Computed values

a-InGaZnO₄ at a low density of 4.75 g/cm³, O atom (bonded to 1 In, 1 Ga and 2 Zn; 3.51 Å from the defect) at interstitial H (charge -1; as a hydroxyl; nearest metals Zn at 2.4 Å, Zn at 2.4 Å, Zn at 2.5 Å, Zn at 2.5 Å and Ga at 2.6 Å)
functional: HSE06 on r2SCAN geometries
remark: such values missed their lab check; a learned potential made the glass; it may ionize in a larger cell; metals trap two of the electrons, and in HSE06 such forms are almost never as stable as charge +1; the sign means little, as η is near 1
quadrupole coupling C_Q of ¹⁷O: 3.45 MHz

β-Si3N4(10-10) with 4.5 NH2 and 4.5 NH per nm², etch step (*N)3Si(NH2) + HF(g) + HF(g) → (*N)2SiF(NH2) + *NH + HF(g) (HF breaking the Si-N back bond, with a second HF as the proton's relay), 1.32 nm² cell
functional: transition-state theory on RPBE//r2SCAN+rVV10
remark: r2SCAN+rVV10 missed its lab check on barriers; a higher saddle may lie on the way; a lower adsorbed state, with the proton already passed, may exist; a lower path may exist; a proton is already shared or passed in the adsorbed state; the saddle covers only a later part of the step
log10 of the rate constant of crossing the barrier in s⁻¹ (from the adsorbed state, 25 °C): -20.7
log10 of the rate constant of crossing the barrier in s⁻¹ (from the adsorbed state, 250 °C): -6.1
log10 of the rate constant of crossing the barrier in s⁻¹ (from the adsorbed state, 600 °C): 1.7

amorphous SiO₂ with 4.1 OH/nm², reaction [C4H9O3P]H* + MoO2Cl2 → [C4H9O3P]MoO2Cl* + HCl at a full inhibitor layer of butylphosphonic acid (bound by BuPO3H2 + OH* → PC4H10O3* + H2O; 3.4 per nm²), less one molecule per cell,, surface cell area 1.45 nm², p = 10 Pa
functional: transition-state theory on rev-vdW-DF2//r2SCAN+rVV10
remark: not checked against measurements; a chelated product may be lower; one patch of a glass that a learned potential made; the slab has a lower form; with estimated vibrations
log10 of the net rate per site in s⁻¹, ignoring competing reactions (250 °C): 3.1
log10 of the net rate per site in s⁻¹, ignoring competing reactions (400 °C): 2.7
log10 of the net rate per site in s⁻¹, ignoring competing reactions (550 °C): 2.4

m-hafnia, boron interstitial, charge +3, C1 symmetry, local vibrational mode: the 2nd highest of 3
functional: PBEsol at r2SCAN's lattice
remark: its lab check passed, but had no case like this; the structure may be metastable in r2SCAN
harmonic wavenumber: 983 cm-1

the reaction MoH(CO)3* → MoH(CO)2* + CO* on Mo(110)
functional: RPBE//rev-vdW-DF2
remark: this method puts whole depositions too far uphill
reaction energy (each species adsorbed separately): -0.38 eV

Ru₇B₃ (P6₃mc), r2SCAN-optimized geometry
functional: LAK
product ρλ of resistivity and mean free path (constant mean free path, along a): 17.6 ×10⁻¹⁶ Ω m²
product ρλ of resistivity and mean free path (constant mean free path, along c): 11.9 ×10⁻¹⁶ Ω m²
product ρλ of resistivity and mean free path (constant mean free path, from the conductivity's mean over directions): 15.2 ×10⁻¹⁶ Ω m²

pair of neutral Tc and Rh atoms in vacuum, lowest-lying state found, unrestricted orbitals
functional: scalar-relativistic r2SCAN
expectation value of S² (0.7 Å apart): 6.35
expectation value of S² (0.8 Å apart): 6.07
expectation value of S² (0.9 Å apart): 6.07
expectation value of S² (1 Å apart): 6.08
expectation value of S² (1.1 Å apart): 2.01
expectation value of S² (1.2 Å apart): 2.01

4H-silicon carbide (P6₃mc), silicon-site tungsten, 4H polytype, charge 0, spin 1, on the quasi-cubic site of Si, about C3v symmetry, nucleus: C with 3 Si at 1.87 to 1.88 Å and 1 W at 2.07 Å, 2.07 Å from the atom with the most spin
functional: DD-PBE0 on HSE06 geometries
isotropic ¹³C hyperfine coupling a: -14.3 MHz
axial ¹³C hyperfine coupling b (A∥ = a + 2b): -0.25 MHz
net spin on the atom (in its Voronoi cell): 0.056 electrons

2×1 reconstruction of Si(100) with one OH and one H coadsorbed on each dimer and OH at the same end of every dimer in a row, reaction BuSH → SBu* + H* (by S-H scission, opening one of the surface's Si-Si bonds; BuSH = butanethiol), surface cell area 1.18 nm²
functional: ωB97M-V//r2SCAN+rVV10
remark: r2SCAN+rVV10 missed its lab check on barriers
activation barrier (from the adsorbed state): 1.79 eV
transition-state energy (relative to the separated reactants): 1.14 eV

HNEt2 adsorbed on Ru(0001), with a quarter layer of O in hcp hollows (2×2), coverage 0.99 per nm², intact
functional: vdW-DF2
shortest bond from adsorbate N to surface Ru: 2.47 Å

cubic boron arsenide (F4̄3m), chromium interstitial, defect conc. 1E20/cm³, charge 0
functional: PBEsol (partly with r2SCAN force constants) + T-matrix and Boltzmann transport
remark: the same calculation in r2SCAN missed its lab check; from a small supercell, whose images affect the defect strongly
lattice thermal conductivity at 300 K (with only the defect's force-constant change, as if it had no mass): 122 W/(m K)

amorphous Al₂O₃ with 7.2 OH/nm², reaction [C5H9O2]* + MoO2Cl2 → Cl* + [C5H9O2]MoO2Cl at a full inhibitor layer of pivalic acid (bound by tBuCOOH + OH* → C5H9O2* + H2O; 3.6 per nm²), less one molecule per cell,, surface cell area 1.11 nm²
functional: r2SCAN+rVV10
remark: not checked against measurements; one patch of a glass that a learned potential made; the slab has a lower form
reaction energy (from the separated reactants to the separated products): 1.20 eV